DFT results

| Compound | Space group | System | Method | Result |
|---|---|---|---|---|
| Ge7 Rh3 | #229 | - | r2SCAN meta-GGA | magnetic moment 0.0 μ_B/atom |
| scottyite (BaCu2Si2O7) | - | - | r2SCAN meta-GGA | mass density 4.60 g cm⁻³; formation energy with respect to competing phases 6 meV/atom; cohesive energy (E_coh) 5.62 eV/atom |
| GaO(OH)·H2O | #1 | ISPIN = 1 | r²SCAN+U | average volume per atom 8 Å³/atom |
| Tc1 W4 | #87 | (100) surface plane | r2SCAN meta-GGA | work function 4.2 eV |
| Cu3 O6 V1 | #2 | - | r2SCAN meta-GGA | largest atomic magnetic moment 0.67 Bohr magnetons; μ0M 0.00 T; lowest energy among non-FM spin configurations, referenced to FM -4 meV per magnetic atom |
| As3 Fe2 Ta1 | #139 | - | r²SCAN+rVV10 | average volume per atom 17 Å³/atom |
| Mg1 N4 Nb2 | #91 | - | r2SCAN meta-GGA | average volume per atom 12 Å³/atom |
| Sr2Ag2O3 | Fdd2 | - | HSE06 hybrid DFT | calculated smallest valence-to-conduction band separation at the same k-point 3.39 eV; mass density 5.93 g cm⁻³ |